{"formula": "scandium osmium oxide (ScOsO₄)", "sg": "I-4m2, no. 119", "xc": "HSE06", "largest atomic magnetic moment [μB]": 1.33, "saturation magnetic polarisation J_s [T]": 0.00}
{"formula": "beryllium manganese oxide (BeMnO₃)", "sg": "R-3, no. 148", "xc": "r²SCAN+U", "largest atomic magnetic moment [μB]": 2.57, "saturation magnetic polarisation J_s [T]": 0.00, "energy of the lowest non-ferromagnetic order relative to the ferromagnetic state [meV per magnetic atom]": -13}
{"formula": "iron germanide (Fe₄Ge₃)", "sg": "P-4m2, no. 115", "xc": "r2SCAN", "remark": "the magnetic order is undecided", "largest atomic magnetic moment [μB]": 2.80, "saturation magnetic polarisation J_s [T]": 1.21, "absolute DOS spin polarization at E_F [%]": 3, "energy of the lowest non-ferromagnetic order relative to the ferromagnetic state [meV per magnetic atom]": 0.0}
{"formula": "tantalum technetium oxide (TaTcO₄)", "sg": "I4₁md, no. 109", "xc": "r2SCAN", "largest atomic magnetic moment [μB]": 1.05, "saturation magnetic polarisation J_s [T]": 0.00}